| Compound | Symmetry | Case | Theory | Remark | Result |
|---|---|---|---|---|---|
| gas-phase dissociative electron attachment e⁻ + ZnMe(iBu) → Zn(iBu) + CH3⁻ | - | - | ωB97M-V//ωB97X-D3(BJ) | not checked against measurements | thermodynamic threshold (T = 0 K) 3.08 eV |
| the reaction CH3CH* → CH2CH* + H* on Al-terminated Al3Ta(110) | - | - | harmonic transition-state theory on rev-vdW-DF2 | this method missed its lab check on barriers | decadic logarithm of the forward rate coefficient in s⁻¹ at 200 °C 0.8; decadic logarithm of the forward rate coefficient in s⁻¹ at 300 °C 2.9; decadic logarithm of the forward rate coefficient in s⁻¹ at 400 °C 4.3; log10 of the backward rate constant in site⁻¹ s⁻¹ at 300 °C and unit coverages 8.3 |
| isolated system of one neutral potassium atom and one neutral krypton atom | - | lowest-energy spin-unrestricted solution found | scalar-relativistic r2SCAN | - | expectation value of the total spin-squared operator S² at r = 2 Å 0.75; expectation value of the total spin-squared operator S² at r = 2.2 Å 0.75; expectation value of the total spin-squared operator S² at r = 2.4 Å 0.75; expectation value of the total spin-squared operator S² at r = 2.6 Å 0.75; expectation value of the total spin-squared operator S² at r = 2.8 Å 0.75; expectation value of the total spin-squared operator S² at r = 3 Å 0.75 |
| gas-phase electron-impact dissociative ionization RhH + e⁻ → Rh⁺ + H + 2e⁻ | - | - | PBE0-D3(BJ)//ωB97X-D3(BJ) | not checked against measurements; an atom's spin-orbit lowering may be too small | thermodynamic threshold (T = 0 K) 10.33 eV |
| the product complex of the gas-phase abstraction TiF4 + SiCl3 → TiF3 + SiCl3F | - | doublet | ωB97X-D3(BJ) | - | scissile Ti–F bond distance 2.29 Å; MBO(Ti–F) for the bond broken during the reaction 0.14; Si–F separation for the bond created by the reaction 1.62 Å; Si-F Mayer bond order (bond formed by the reaction) 0.94 |
| Mo(110)-(2×1) with 0.5 ML of O in threefold hollow sites | - | surface Mo atom (bonded to H, 2 O and 10 Mo, and to As of the adsorbate; 1.0 Å below the adsorbate-free surface's top heavy atom) beside reacted AsH3 (split into AsH (on Mo) and 2 × H (on Mo)), surface concentration Γ = 0.89 nm⁻² | PBEsol ΔSCF on r2SCAN+rVV10 geometries | its lab check passed, but had no case like this; other products may be lower | Mo 3d5/2 core-level binding energy (CLBE, Fermi-level reference, aligned to one measured peak) 228.30 eV; Mo 3d5/2 chemical shift referenced to the substrate's own Mo 3d5/2 line 0.40 eV |
| amorphous InGaZnO4 of low density (4.75 g/cm³) | - | Ga atom (bonded to 4 O; 3.30 Å from the defect) at an O vacancy (charge +2; the missing O was bonded to 1 In and 1 Ga; nearest metals In at 2.4 Å, Ga at 2.5 Å, In at 3.0 Å, Ga at 3.3 Å and Zn at 3.3 Å) | r²SCAN | not checked against measurements; a learned potential made the glass; includes a lasting rearrangement of the glass; without the cell's charged background, about 0.2 eV higher per unit of positive charge; with the core hole its sign may differ | Ga 1s binding energy shift without final-state effects, relative to the Ga average in the defect-free film 0.33 eV; initial-state ΔBE(Ga 1s) vs. the same atom without the defect -0.34 eV |
| pristine TiN(100) | - | surface Ti atom (bonded to 5 N, and to C of the adsorbate; level with the adsorbate-free surface's top heavy atom; one of 2 alike) beside intact adsorbed thiophene, surface concentration Γ = 0.86 nm⁻² | RPBE ΔSCF on r2SCAN+rVV10 geometries | its lab check passed, but had no case like this | Ti 2p3/2 chemical shift referenced to the substrate's own Ti 2p3/2 line 0.20 eV |
| Si dangling bond (backed by three C) with N in place of the Si near the interface of Al2O3 on 4H-SiC(0001) | - | interface 1 (Al₂O₃ on the silicon face, (0001), of 4H-SiC), 0.9 Å into the 4H-SiC | HSE06 | one site in one model | net spin magnetic moment in charge state 0 0.00 μB; length of the shortest bond formed by the N atom, with C, charge state 0 1.573 Å; q_IAO(N), charge state 0 -0.25 e |
| H-type WSe₂/MoSe₂ heterobilayer with AbA/CbC stacking (bottom/top) | - | site order bottom to top, uppercase = anion, coherently strained layers | LDA | not checked against measurements | absolute VBM position (referenced to the vacuum above) -5.380 eV; E_CBM w.r.t. the vacuum above the top surface -4.077 eV |
| aqueous-phase scission of the silicon–oxygen bond in Si(OSiH₃)F₂-OSiH₃ (a molecular model for SiO₂) by HF | - | 2 added explicit waters, c(etchant) = 1 mol/L, along the associative path | ωB97M-V/SMD//B3LYP-D4 | this method missed its lab check; the change with temperature is unreliable; rough, as its top isn't a saddle | overall free-energy barrier ΔG‡ (80 °C, largest climb from the reactants or any earlier minimum) 54.1 kJ/mol; log10 k (Eyring, per bond, k in s⁻¹, 80 °C, 1 M etchant) 4.9 |
| amorphous indium gallium zinc oxide with an atomic ratio of In:Ga:Zn = 1:2:1 | - | O atom (neighbours Ga at 1.83 Å (which has 4 O), Ga at 1.89 Å (4 O), Zn at 1.92 Å (4 O); 2.41 Å from the defect) at an O vacancy (charge 0; the missing O was bonded to 3 Ga; nearest metals Ga at 1.5 Å, Ga at 1.7 Å, Ga at 2.6 Å, Ga at 3.4 Å and Zn at 3.4 Å) | r2SCAN with half a core hole | such values missed their lab check; a learned potential made the glass | shift in the O K-edge absorption threshold with respect to the same atom without the defect 0.14 eV; defect-induced shift of the same atom's O K-edge absorption centroid -0.29 eV |
| 6.25 cat.% Sr-doped monoclinic (P21/c) HfO₂ with charge-compensating vacancies on 3.12% of the oxygen sites and the dopants filling consecutive cation planes perpendicular to the c axis of the polar phase | - | unstrained Hf₃₀Sr₂O₆₂ supercell | r2SCAN+rVV10 | - | effective coordination of Sr atoms 4.8; average length of bonds to Sr 2.360 Å; effective coordination of Hf atoms 6.7; average length of bonds to Hf 2.126 Å; effective coordination of O atoms 3.4; average length of bonds to O 2.132 Å |
| cubic In₂O₃ | - | Ru-on-In substitution, charge +2, spin 3/2, on the In site with 6 O at a mean 2.18 Å, about S6 symmetry, nucleus: In with 6 O at 2.11 to 2.24 Å, 3.85 Å from the atom with the most spin, mean of 6 alike | HSE06 | the isotropic part lacks core polarization | isotropic hyperfine coupling constant a_iso for ¹¹⁵In 2.80 MHz; ¹¹⁵In anisotropic HF coupling A_aniso (A∥ = A_iso + 2A_aniso) 0.68 MHz |
| Ge(111):H, one H on each top Ge atom, after substituting I for 4.8 H per nm² | - | removal of one surface atom as GeI2(g), 1.25 nm² supercell | rev-vdW-DF2//r2SCAN+rVV10 | not checked against measurements; an upper bound | lowest removal energy found among the sites, with any ligands supplied by the surface 3.07 eV |
| rhombohedral Ta₂Be₁₇ | R-3m | cell and coordinates from the r²SCAN meta-GGA | LAK + Boltzmann transport with a constant relaxation time | the same calculation in r2SCAN missed its lab check on Hall coefficients for a constant mean free path | ordinary low-field Hall coefficient R_H for B ∥ a at 295 K (negative for electrons) 5.05 ×10⁻¹⁰ m³/C; low-field ordinary Hall coefficient R_H at 295 K for B ∥ c 1.00 ×10⁻¹⁰ m³/C; ordinary Hall coefficient R_0 in the weak-field limit at 295 K, averaged over directions (negative for electron-like carriers) 3.70 ×10⁻¹⁰ m³/C |
| β-phase ZrF₄(100) with a single added ZrF₄ unit | - | reaction Zr* + F* + SiCl4(g) → ZrCl* + SiFCl3(g) at the added Zr atom (originally bonded to 6 F), 1.54 nm² supercell | HSE06-D3(BJ)//r2SCAN+rVV10 | not checked against measurements | ligand uptake energy (negative = exothermic) -0.23 eV |
| otherwise clean silicon(001)-2×1, strained by −3.0% in-plane | - | reaction PH2* → PH* + H* (decomposition of an adsorbed fragment; the group's H moves to a surface Si atom that is two bonds from its site, and its P atom bonds to a surface Si atom that is two bonds from its site) at the two atoms of one dimer (Si-PH2 and Si-H), 2.22 nm² supercell | HSE06-D3(BJ)//r2SCAN+rVV10 | not checked against measurements; a bare dimer is flat rather than buckled in some state | energy of reaction -0.29 eV; reaction energy for forming the product at the most favourable site found -0.66 eV |
| OH-terminated amorphous HfO₂ (6.7 OH nm⁻²) | - | full inhibitor layer of HCOOH (bound by HCOOH + OH* → CHO2* + H2O), 1.19 nm² slab cell, inhibitor loading 6.7 molecules/nm² | HSE06-D3(BJ)//r2SCAN+rVV10 | r2SCAN+rVV10 missed its lab check on layers' densities and losses; one patch of a glass that a learned potential made | mean reaction energy per molecule -0.34 eV; ΔE_rxn for re-adsorbing the most weakly bound molecule 0.33 eV |
| the gas-phase insertion WF6 + SiH2 → W(SiH2F)F5 | - | - | PBE0-D3(BJ)//ωB97X-D3(BJ) | the same calculation in ωB97M-V missed its lab check on transition metals' reaction enthalpies | enthalpy change from reactants to products at 298 K -206.0 kJ/mol |
| W(110)/amorphous Al₂O₃/W(110) stack | - | O atom (bonded to 3 Al at 1.79 to 1.82 Å; 3.5 Å into the amorphous Al2O3 from the electrode's outer plane) in a stack | LAK ΔSCF on r2SCAN geometries | atoms' shifts narrowly missed their lab check; one small model of the interface; the stack has a lower, rebuilt form; the oxide's binding energies are probably too high | O 1s core-electron binding energy (CEBE) from the Fermi level, with one-line calibration to experiment 531.38 eV |
| isolated system of one neutral phosphorus atom and one neutral lanthanum atom | - | lowest state found, referenced to the free atoms | scalar-relativistic Hartree-Fock | not checked against measurements | interaction energy at a separation of 0.6 Å 880.3 eV; interaction energy at a separation of 0.7 Å 532.0 eV; interaction energy at a separation of 0.8 Å 342.2 eV; interaction energy at a separation of 0.9 Å 234.2 eV; interaction energy at a separation of 1 Å 163.1 eV; interaction energy at a separation of 1.1 Å 112.9 eV |
| gas-phase silylation reaction Al(CH₃)₂Cl + SiH₄ → Al(SiH₃)(CH₃)Cl + CH₄ | - | - | PBE0-D3(BJ)//ωB97X-D3(BJ) | not checked against measurements | enthalpy of the singlet transition state relative to the separated reactants at 298 K 117.4 kJ/mol |
| MeOH adsorbed on amorphous Al2O3 with 7.2 F per nm² | - | molecularly adsorbed at 0.90 per nm² | ωB97M-V//r2SCAN+rVV10 | not checked against measurements; one small patch, and a learned potential made the glass; the surface is metastable, as it has a lower form | E_slab+ads − E_slab − E_ads,free -1.57 eV |
| cubic MgO | Fm-3m | Sr-on-Mg substitution | DD-RSH-CAM | - | d_NN(Sr–O) at q = +1 2.23 Å; Δr(Sr) from the lattice site, q = +1 0.02 Å; d_NN(Sr–O) at q = 0 2.29 Å; Δr(Sr) from the lattice site, q = 0 0.00 Å |
| CH₃CNHCH₂(ads) → CH₃CNHCH(ads) + H(ads) on the Ir(111) surface | - | - | r2SCAN+rVV10//rev-vdW-DF2 | the same calculation in rev-vdW-DF2 missed its lab check | energy barrier for the surface reaction from the adsorbed initial state 0.44 eV |
| V_O near the a-HfO₂/a-InGa₃Zn₂O₈ interface | - | 0.2 Å into the amorphous HfO2 from interface 1, total charge 0, reaction: the O vacancy + H2 → 2 H on its cations | HISS | one path at one site in one model; may include a change elsewhere in the stack; the products have a lower arrangement; not checked against measurements | reverse reaction barrier 1.16 eV |
| reaction Ru(acac)(CO)* → Ru(acac)* + CO* on Ru/Si-terminated CsCl-type RuSi(110) | - | acac: acetylacetonate | r2SCAN+rVV10//rev-vdW-DF2 | the same calculation in rev-vdW-DF2 missed its lab check | energy barrier for the surface reaction from the adsorbed initial state 1.03 eV |
| isolated system of one neutral iridium atom and one neutral bismuth atom | - | lowest state found, referenced to the free atoms | scalar-relativistic MP2 | not checked against measurements; lacks spin-orbit coupling, which matters here | interaction energy at a separation of 1.2 Å 160.9 eV; interaction energy at a separation of 1.3 Å 104.3 eV; interaction energy at a separation of 1.4 Å 66.93 eV; interaction energy at a separation of 1.5 Å 41.35 eV; interaction energy at a separation of 1.6 Å 24.44 eV |
| pristine AlN(10-10) | - | surface Al atom (bonded to 3 N, and to Br of the adsorbate; 0.1 Å below the adsorbate-free surface's top heavy atom) beside intact adsorbed HBr, surface concentration Γ = 1.08 nm⁻² | r2SCAN on r2SCAN+rVV10 geometries | at best metastable, as a reacted form is lower | ground-state Bader charge of Al 2.37 e; net Bader charge of the core-ionized aluminum atom, core-hole charge included 2.56 e |
| CH₂C(O)CHC(CH)O* + O* → CH₂C(O)CHC(C)O* + OH* step on the (10-11) surface of Ru | - | - | rev-vdW-DF2 | not checked against measurements | reaction energy for separately adsorbed reactants and products 0.18 eV |
| gas-phase ClF₄ fragmenting into ClF₃ and atomic fluorine | - | - | B2GP-PLYP-D3(BJ)//ωB97X-D3(BJ) | not checked against measurements | D_0 0.46 eV |